DFT results

Au2 Pd8 Sn1 (space group C2/m, no. 12) by r²SCAN → ρλ figure of merit along the worst transport axis 17.7 ×10⁻¹⁶ Ω m²
Ag4 Ca5 Zn1 (space group P4/mmm, no. 123) by r²SCAN → Ca-3d N(EF) per eV per Ca atom 0.84, Ag-4d N(EF) per eV per Ag atom 0.032, Zn-3d N(EF) per eV per Zn atom 0.007
Hf1 Mg1 Sc1 Zr3 (space group P21/m, no. 11) by r²SCAN → DOS at EF with SOC 0.82 per eV per atom, spin-orbit-corrected cohesive energy E_coh 4.69 eV per atom
RbVBP2O8(OH) (space group P21/c) by HSE06 → largest unsigned sphere-projected magnetic moment among vanadium sites 1.54 μ_B
LaPtIn4 (space group Cmcm) by r²SCAN → 11 component of the elastic stiffness tensor in Voigt notation 127 GPa, 12 component of the elastic stiffness tensor in Voigt notation 40.5 GPa, 13 component of the elastic stiffness tensor in Voigt notation 72.8 GPa, 22 component of the elastic stiffness tensor in Voigt notation 141 GPa, 23 component of the elastic stiffness tensor in Voigt notation 49.4 GPa, 33 component of the elastic stiffness tensor in Voigt notation 100 GPa
Cr1 O6 Pt1 Y1 (space group P-31c, no. 163) by r²SCAN → magnitude of the Cr spin magnetic moment with spin-orbit coupling 1.43 μ_B, net spin magnetisation including spin-orbit coupling 1.07 μB per formula unit
NaRaCuF6 (space group P312) by r²SCAN → minimum copper–fluorine bond distance d_min 1.90 Å, minimum sodium–fluorine bond distance d_min 2.25 Å, minimum radium–fluorine bond distance d_min 2.68 Å
Co1 Ir2 Sc3 Sn3 (space group P-62m, no. 189), tin-119 Mössbauer spectra by r²SCAN → tin isomer shift referenced to SnO2 or CaSnO3 1.61 mm/s, QS(Sn) -1.05 mm/s, main component Vzz of the EFG tensor at Sn 12.5 ×10²¹ V/m², Sn-site field-gradient asymmetry parameter 0.35
YScPtGa (space group Amm2) by r²SCAN → plasma frequency 3.22 eV, r.m.s. Fermi speed 3.50 ×10⁵ m/s, electrical resistivity times electron MFP 18.2 ×10⁻¹⁶ Ω m², minimum plasma frequency 2.11 eV, highest plasma frequency ωp in any direction 4.33 eV, resistivity–mean free path product along the best axis 11.6 ×10⁻¹⁶ Ω m²
TiAg3Zn12 (space group P4/mmm) by r²SCAN → mean Bader charge on titanium atoms 1.19 e, mean Bader charge on silver atoms -0.37 e, mean Bader charge on zinc atoms -0.01 e
As3 Ca2 Rh4 Sb1 (space group P-4m2, no. 115), antimony-121 Mössbauer spectra by r²SCAN → Sb isomer shift relative to InSb 0.82 mm/s, Sb quadrupole interaction eQV_zz 9.10 mm/s, main component Vzz of the EFG tensor at Sb -20.7 ×10²¹ V/m², Sb-site field-gradient asymmetry parameter 0.00
Ga1 Pd3 Sr2 Zn4 (space group P-4m2, no. 115) by r²SCAN → Pd 4d electron count per atom (filled states) 9.6, centroid of the occupied Pd 4d PDOS (EF = 0) -3.01 eV, Zn 3d electron count per atom (filled states) 10, centroid of the occupied Zn 3d PDOS (EF = 0) -7.33 eV, Ga 4s electron count per atom (filled states) 1.6, centroid of the occupied Ga 4s PDOS (EF = 0) -6.08 eV
Ag4 Ga4 Zn1 (space group I4/mmm, no. 139) by r²SCAN → spectral reflectance R(λ) at 450 nm 79 %, spectral reflectance R(λ) at 550 nm 81 %, spectral reflectance R(λ) at 633 nm 82 %, spectral reflectance R(λ) at 650 nm 82 %
La4 Sc1 Zn1 (space group P4/mmm, no. 123) by r²SCAN → absorption cross section per particle volume (C_abs/V) for a small sphere immersed in water, 400 to 700 nm 17 μm²/μm³, absorption cross section per particle volume (C_abs/V) for a small sphere immersed in water, 700 to 1350 nm 4.0 μm²/μm³
Cr1 Na1 Np1 O6 (space group C2/c, no. 15) by r²SCAN → b-axis hole effective mass 2.9 m_e, effective mass of holes in the a direction 4.5 m_e, effective hole mass along the crystallographic c axis 37 m_e
Ce1 Cl1 Cs1 S2 (space group P21/m, no. 11) by HSE06 → calculated VBM–CBM gap 2.3 eV
Cs3 Np2 Sc1 Te6 (space group C2/m, no. 12) by r2SCAN+rVV10 → net magnetization 0.20 T
V3Fe2Pt3 (space group Immm) by r²SCAN → V-3d N(EF) per eV per V atom 0.92, Fe-3d N(EF) per eV per Fe atom 0.46, Pt-5d N(EF) per eV per Pt atom 0.29
V4O3F9 (space group P1) by r2SCAN+U shifted to the HSE06 gap → refractive index at 589 nm at 53° to the c axis 1.95, real part of the refractive index at 589 nm with the electric field 32° off the a axis 2.09, refractive index at 589 nm at 37° to the c axis 2.18
C10H9O3N2Cl·H2O (space group P1, no. 1) by HSE06 → calculated VBM–CBM gap 3.8 eV
YSeS (space group Immm) by r2SCAN shifted to the HSE06 gap → static refractive index n(0) 2.64, electronic dielectric constant 6.97, n(589 nm) 2.83, optical birefringence (λ → ∞) 0.404, 589 nm birefringence 0.533, photon energy at which the direct absorption coefficient reaches 1 μm⁻¹ 1.98 eV
NaSe2 (space group I-42d) by r2SCAN+rVV10 shifted to the HSE06 gap → static refractive index n(0) 2.52, electronic dielectric constant 6.35, n(589 nm) 3.12, optical birefringence (λ → ∞) 0.338, 589 nm birefringence 0.687, photon energy at which the direct absorption coefficient reaches 1 μm⁻¹ 2.14 eV
Cl6 K2 Li1 Rh1 (space group P-3m1, no. 164) by r2SCAN+rVV10 → minimum rhodium–chlorine bond distance d_min 2.35 Å, minimum lithium–chlorine bond distance d_min 2.49 Å, minimum potassium–chlorine bond distance d_min 3.30 Å
Zr2MoRu5B2 (space group P4/mbm) by r²SCAN → formation energy -0.6 eV per atom
F3 N1 Sr3 (space group Pm-3m, no. 221) by r²SCAN → E(VB) − E(VB−1) 0.00 eV
Cs1 F5 Mg1 Pd1 (space group Imma, no. 74) by r²SCAN → effective mass of holes in the a direction 0.50 m_e, effective hole mass along the crystallographic c axis 19 m_e, b-axis hole effective mass 26 m_e
As4 Rh4 Y3 (space group Immm, no. 71) by r²SCAN → unscreened plasma energy of the conduction electrons 2.58 eV, lowest unscreened intraband plasma energy over electric-field directions 1.90 eV, lowest plasmon energy ħω_pl 18.15 eV, solar absorptance of an opaque sample 51 %, VLT (10 nm film) 26 %, spectral width of the indefinite-permittivity range 0.00 eV
Ir1 Si1 Ti1 (space group P-62m, no. 189) by r²SCAN → calculated band-gap energy (incl. SOC) 0.00 eV
Bi4 In15 Sn1 (space group P4/mmm, no. 123) by r2SCAN+rVV10 → lightness in the CIE L*a*b* color space 92, CIELAB a* -1, CIELAB yellow-blue coordinate b* -1, C* 1
Ag2Zn(CO3)2 (space group R-3) by r²SCAN → me* (∥ ab) 0.49 m_e, effective mass of electrons along the crystallographic c axis 1.4 m_e
Bi5 La8 Zn1 (space group I-4, no. 82) by r2SCAN+rVV10 → main component Vzz of the EFG tensor at Zn -2.00 ×10²¹ V/m², Zn-site field-gradient asymmetry parameter 0.00, magnitude of CQ(Zn) 5.89 MHz, highest nuclear quadrupole resonance frequency of zinc 1.77 MHz
F8 Rb3 Tl3 Zn1 (space group R-3m, no. 166) by r²SCAN → E(VB) − E(VB−1) 0.00 eV